Calculated properties

ordered Ta₀.₅Nb₀.₅ in P4/nmm, tetragonal
functional: PET-OMAD-S (machine-learned potential)
enthalpy of formation: 0.00 eV atom⁻¹

Lu₂ZrB₆ in R3̄m, rhombohedral
functional: DFT (PBE)
enthalpy of formation: -0.80 eV atom⁻¹

RhPtCu₂ in P4/mmm, tetragonal
functional: PET-OMat-S (machine-learned potential)
enthalpy of formation: 0.04 eV atom⁻¹

W₃Ag in Pm3̄m, cubic
functional: WC
enthalpy of formation: 0.51 eV atom⁻¹

HfTiWC₂ in R3m, rhombohedral
functional: PBE+rVV10L
remark: doubtful: it includes the strain energy of another functional's geometry
enthalpy of formation: -0.64 eV atom⁻¹

TiRhCoAl in P4mm, tetragonal
functional: DFT (PBEsol)
enthalpy of formation: -0.75 eV atom⁻¹

α-CsCl in Pm3̄m, cubic
functional: PBE+D3
enthalpy of formation: -2.18 eV atom⁻¹
experiment: formation enthalpy -103.5 kcal/mol (298.15 K)

AuCuSn2 in P-3m1
functional: r2SCAN meta-GGA
enthalpy of formation: -0.08 eV atom⁻¹